Q: What does HSE06 (CP2K, on relaxed structures, arrangements: 3, auxiliary basis: admm-tz2p, mesh basis: TZV2P) give for the Si⁰–Si²⁺–O pathway for silicon migration, with its O replaced by NH, in model A of the Si(001)–SiO2 interface (case 19: r_Si–Si = 2.35 Å, θ_Si–O–Si = 139°)?
A: The ΔE of the hop is -0.740 eV.

Task: estimate the r2SCAN result for the P-doped Rh Σ11(113) grain boundary (substitution at the loose site).
Answer: E_seg per defect -0.97 eV, EGB -0.8 J/m^2, grain boundary excess volume 0.897 angstrom and RA product 0.505 fΩ m²

Q: What does the mean of r²SCAN and BEEF-vdW give for an oxygen adlayer on a Cu(111) slab at +2.7% strain with the second metal layer replaced by Ni?
A: The ΔE_ads(O, θ = 1/4 ML) is -1.71 eV, the oxygen adsorption energy for the coverage step from 1/4 to 1/2 ML is -0.45 eV and the energy cost of switching the first and second atomic layers with O on the surface is -0.36 eV/atom.

Task: estimate the PET-MAD (a learned potential) result for oxygen on Nb(110), after 1 L of O2 at 350 K.
Answer: incremental adsorption energy per atom for the last O atoms -5.87 eV and integral adsorption energy per O atom -5.86 eV

Task: estimate the HSE06 result for H hopping along O-Si⁴⁺-O in amorphous SiO2, model A (around 40: Si-O-Si 128° and 128°) with charge +1.
Answer: formation energy E_f with respect to the atom in crystalline silicon and a host of the same charge -5.29 eV, ΔE of the hop 0.570 eV and migration energy barrier 1.91 eV

Q: What does ωB97M-V (PySCF) give for the SiH2 + H3CH2Si–OH insertion reaction?
A: The entrance-channel well depth is 68.94 kJ mol⁻¹.

Q: What does r2SCAN give for a Σ5(310) grain boundary in W with Si at interstitial site 1 and C at interstitial site 3?
A: The E_seg per defect is -1.71 eV, the EGB is -1.05 J/m^2 and the grain boundary excess volume is 1.59 angstrom.

Q: What does CCSD(T) at the basis limit give for the exchange channel of the reaction between H3Si–OSiH3 and COF2?
A: The E_act is 1.425 eV and the reaction energy is -0.619 eV.

Task: estimate the BEEF-vdW (VASP, free layers: 2, k points: 12, layers: 4) result for O2 on a one-atom-thick Ru overlayer on Tc(0001) in the presence of 1/4 ML of O adatoms.
Answer: energy barrier for O2 dissociation 0.00 eV, O2 dissociative chemisorption energy -3.82 eV and Φ before O2 adsorption 5.27 eV

Q: What does HSE06 (VASP, unrelaxed) give for P for Si in plane 3 (site 2, with 2 Ge and 2 Si as neighbours) at a contact of amorphous Ti0.50(Si,Ge)0.50 on Si0.5Ge0.5, sample 12?
A: The bulk-to-site segregation energy is -0.63 eV and the electron barrier height shift is -1.05 eV.

Q: What does CCSD(T) (PySCF, basis: cc-pV(T+d)Z) give for the InH + H3Si–OH insertion reaction?
A: The entrance-channel well depth is 17.31 kJ mol⁻¹.

Task: estimate the HSE06 + SOC result for the P-on-Si defect in atomic layer 4 (site 8, next to 4 Si atoms) of the Si/amorphous Ti0.50Si0.50 junction, wide sample 1.
Answer: bulk-to-site segregation energy -0.31 eV and electron barrier height shift -0.291 eV